Computed values

| crystal | space group | functional | result |
|---|---|---|---|
| Sc$_{5}$Ga$_{3}$O$_{12}$ | Ia$\bar{3}$d, #230 | r²SCAN | magnetic moment per atom 0.00 Bohr magnetons per atom |
| PaRu$_{2}$P$_{2}$ | P$\bar{3}$m1, #164 | r²SCAN | formation energy from the elements -0.95 eV per atom |
| BaAuTeCl | P4/nmm, #129 | HSE06 | calculated VBM–CBM gap 0.51 eV |
| Ga$_{4}$P$_{4}$Se$_{3}$S$_{13}$ | P1, #1 | HSE06+D3 | volume per atom 22.7 A^3/atom |
| Mg$_{3}$Rh$_{3}$Pb | R$\bar{3}$m, #166 | r²SCAN | electrical resistivity at 300 K 8.8 μΩ cm |
| NiGeSe | P213 | r2SCAN+rVV10 | density ρ 7.23 g/cm³; cohesive energy per atom 4.21 eV per atom; density of states at the Fermi energy 0.114 per eV per atom |
| Be$_{2}$P$_{2}$S$_{6}$ | C2/m, #12 | r2SCAN+rVV10 | CBM effective mass 0.52 m₀ |
| LiAu$_{2}$Ga | P4/mmm, #123 | r²SCAN | density ρ 12.32 g/cm³; formation energy with respect to competing phases 84 meV per atom; cohesive energy per atom 3.15 eV per atom; density of states at the Fermi energy 0.29 per eV per atom |
| Sn$_{3}$OS$_{2}$ | Cmcm, #63 | r2SCAN+rVV10 | density ρ 5.30 g/cm³; formation energy with respect to competing phases 77 meV per atom; cohesive energy per atom 3.99 eV per atom |
| silver bismuth telluride | R$\bar{3}$m, #166 | r2SCAN with spin-orbit coupling | signed inversion gap at the r2SCAN level (positive if normal, negative if inverted) 0.39 eV |
| Ca4BiBr5 | P2/m | r2SCAN+rVV10 | magnetic moment per atom 0.00 Bohr magnetons per atom |
| SrCu$_{2}$SiSe$_{4}$ | I222, #23 | PBE | m*$_{e}$ along the lightest axis 0.32 m₀; maximum directional electron effective mass 0.54 m₀; DOS effective mass of electrons m$_{de}$ 0.40 m₀; energy of the next band above the CBM at the same k-point, relative to the CBM 1.28 eV; smallest splitting between the lowest and next conduction bands near the conduction band minimum 1.20 eV; lowest hole effective mass in any crystal direction 0.28 m₀ |
| TaPt$_{2}$Zn | I4/mmm, #139 | a learned potential, on a structure that the potential relaxed and DFT didn't | MLIP-relaxed volume (no DFT relaxation) 15.08 A^3/atom; E$_{f}$ (MLIP energy and geometry, not DFT-relaxed) -0.561 eV per atom; MLIP energy above competing phases (MLIP-relaxed structure, no DFT relaxation) 118 meV per atom |
| Hg2Nb4O5 | P4/mmm | anisotropic Eliashberg theory in r2SCAN | superconducting transition temperature from anisotropic Eliashberg theory with the r2SCAN functional 2.9 K |
| CsBeSb | P6$_{3}$/mmc, #194 | r²SCAN | formation energy from the elements -0.32 eV per atom |
| CsSbAsF$_{7}$ | P1, #1 | r²SCAN | volume per atom 18.6 A^3/atom |
| ThPd$_{2}$Ge$_{2}$ | I4/mmm, #139 | r²SCAN | formation energy from the elements -0.84 eV per atom |
| Cs2TlGaF6 | Fm-3m | r²SCAN | volume per atom 19.2 A^3/atom |
| Hg(ClO$_{2}$)Br | P1, #1 | r²SCAN | magnetic moment per atom 0.00 Bohr magnetons per atom |
| Na$_{2}$BaHgSb$_{2}$ | P3m1, #156 | r²SCAN | volume per atom 30.1 A^3/atom |
| KNaO | P4/nmm, #129 | HSE06 | calculated VBM–CBM gap 3.95 eV |
| ThMoB$_{2}$ | Pnma, #62 | PBE | magnetic moment per atom 0.00 Bohr magnetons per atom |
| YRh$_{6}$Si$_{4}$ | P$\bar{6}$m2, #187 | anisotropic Eliashberg theory in PBEsol | superconducting critical temperature T$_{c}$ (anisotropic Migdal–Eliashberg) 0.0 K |
| TiMnAs | Pnma, #62 | r2SCAN, from the Fermi surface | direction-averaged plasma frequency 1.84 eV |